Calculations on the (11-20) surface of AlBAs2 (space group R3m) (7.3 Å film) with PBEsol yield a surface energy of 0.65 J/m2.

With r2SCAN, we obtain for a (10-10)-oriented surface of Mo3Co3Al2 (space group R32) (6.0 Å film) a surface energy of 2.43 J/m2.

Calculations on a (001)-oriented surface of FeNi2 (space group Cmcm) (5.2 Å film) with PBEsol yield a surface energy of 2.71 J/m2.

Calculations on a (001)-oriented surface of Sr5Ca2 (space group C2/m) (9.1 Å film) with r2SCAN yield a surface energy of 0.47 J/m2.

With r2SCAN+SOC, we obtain for a (110)-oriented surface of TaPd2Zn (space group P4/mmm) (6.0 Å film) (remark: doubtful: it includes the strain energy of another functional's geometry) a surface energy of 2.02 J/m2.

With PBEsol, we obtain for a (110)-oriented surface of Sr4O3F2 (space group C2/m) (10.2 Å film) a surface energy of 1.12 J/m2.

With PBEsol, we obtain for a (010)-oriented surface of Hf2CuGe (space group P2_1/m) (5.6 Å film) a surface energy of 2.11 J/m2.

Calculations on the (110) surface of ScZr3Cu4 (space group P4/mmm) (9.1 Å film) with HSE06 (remark: doubtful: it includes the strain energy of another functional's geometry) yield a surface energy of 1.55 J/m2.

With PET-OMat-S (machine-learned potential), we obtain for a (110)-oriented surface of CoPt3 (space group P4/mmm) (5.8 Å film) a surface energy of 2.11 J/m2.

Calculations on a (010)-oriented surface of BaCu2Ga5 (space group Immm) (7.1 Å film) with r2SCAN yield a surface energy of 0.96 J/m2.

With r2SCAN+D3(BJ)-ATM, we obtain for a (111)-oriented surface of Nb2Ru6B (space group Fm-3m) (18.2 Å film) a surface energy of 3.12 J/m2.

Calculations on the (0001) surface of C40 NbSi2 (space group P6222) (8.8 Å film) with MACE-MPA-0 (machine-learned potential) yield a surface energy of 1.95 J/m2.

Calculations on a (001)-oriented surface of LaPtAl (space group Pnma) (3.9 Å film) with PBEsol yield a surface energy of 1.08 J/m2.

With BLYP+D3(BJ), we obtain for a (010)-oriented surface of Ba4SrAu (space group P2_1/m) (12.5 Å film) (remark: doubtful: it includes the strain energy of another functional's geometry) a surface energy of 0.65 J/m2.

Calculations on a (001)-oriented surface of BaSn2O3 (space group Imma) (5.1 Å film) with HSE06 (remark: doubtful: it includes the strain energy of another functional's geometry) yield a surface energy of 0.24 J/m2.

With r2SCAN, we obtain for a (11-20)-oriented surface of ordered Hf0.25Zr0.75Sb0.5P0.5 (space group P3m1) (3.8 Å film) (remark: doubtful) a surface energy of 1.18 J/m2.

With r2SCAN, we obtain for a (100)-oriented surface of Pb3CdS4 (space group Imm2) (6.1 Å film) a surface energy of 0.61 J/m2.

Calculations on the (010) surface of alpha-RuP4 (space group P21/c) (7.0 Å film) with HSEsol (remark: doubtful: it includes the strain energy of another functional's geometry) yield a surface energy of 2.21 J/m2.

Calculations on a (001)-oriented surface of BaCaSn (space group Pnma) (19.1 Å film) with PBEsol+D3(BJ) (remark: doubtful: it includes the strain energy of another functional's geometry) yield a surface energy of 0.93 J/m2.

Calculations on a (001)-oriented surface of K2Pd3Te4 (space group Fmmm) (13.5 Å film) with optB88-vdW yield a surface energy of 0.20 J/m2.

With SevenNet-0 (machine-learned potential), we obtain for a (100)-oriented surface of TlHBr2 (space group I4/mcm) (11.0 Å film) (remark: doubtful: the reference from which the result counts may be unsound) a surface energy of 0.03 J/m2.

Calculations on a (100)-oriented surface of TaMnPt2 (space group I4/mmm) (5.8 Å film) with LDA (remark: doubtful: it includes the strain energy of another functional's geometry) yield a surface energy of 2.93 J/m2.

Calculations on the (11-20) surface of IrZnIn2 (space group P63/mmc) (11.1 Å film) with BEEF-vdW (remark: doubtful: it includes the strain energy of another functional's geometry) yield a surface energy of 0.79 J/m2.

Calculations on the (100) surface of Ga3Al2P4Sb (space group Imm2) (7.9 Å film) with HSE06 yield a surface energy of 0.76 J/m2.

Calculations on a (110)-oriented surface of Fr4HfTe4 (space group I-42m) (5.5 Å film) with MS0 (remark: doubtful: it includes the strain energy of another functional's geometry) yield a surface energy of 0.18 J/m2.

With PET-OMAD-S (machine-learned potential), we obtain for a (11-20)-oriented surface of BaSrNCl (space group R3m) (7.9 Å film) a surface energy of 0.52 J/m2.

Calculations on a (010)-oriented surface of Ca2PdCuAl4 (space group Amm2) (6.2 Å film) with HISS (remark: doubtful: it includes the strain energy of another functional's geometry) yield a surface energy of 1.30 J/m2.

Calculations on a (101)-oriented surface of BaIn2Te4 (space group P4/nbm) (13.6 Å film) with HSE06 yield a surface energy of 0.39 J/m2.

Calculations on a (010)-oriented surface of Sr2Sc2O5 (space group C2/m) (8.2 Å film) with SevenNet-l3i5+D3(BJ) (machine-learned potential) yield a surface energy of 1.20 J/m2.

With r2SCAN, we obtain for a (010)-oriented surface of GaAl2P3 (space group Cmc2_1) (10.0 Å film) a surface energy of 0.90 J/m2.

Calculations on the (11-20) surface of MgCd2HgTe4 (space group R3m) (9.2 Å film) with WC (remark: doubtful: it includes the strain energy of another functional's geometry) yield a surface energy of 0.29 J/m2.

Calculations on a (11-20)-oriented surface of ordered Al0.5Ga0.5N (space group P3m1) (6.3 Å film) with r2SCAN yield a surface energy of 2.20 J/m2.